Q: What does DFT-r2SCAN give for ErNi2Ge2 in I4/mmm, tetragonal?
A: The bulk modulus K is 134 GPa.